First-principles data

crystal & symmetry & case & method & remark & E$_{f}$ [eV] \\
\hline
Ca$_{2}$PdIn & P4/mmm & neutral calcium-site vacancy, 32-atom cell, chemical potentials of the pure elements & PET-OMat-S (machine-learned potential) & doubtful: it relaxed to a cell whose proportions differ from the given one's by over 8% & 0.87 \\
Nb$_{3}$V$_{2}$N$_{5}$ & P$\bar{6}$m2 & neutral niobium-site vacancy (site 1 of 2), 40-atom cell, chemical potentials of the pure elements & GGA-PBEsol & - & 3.89 \\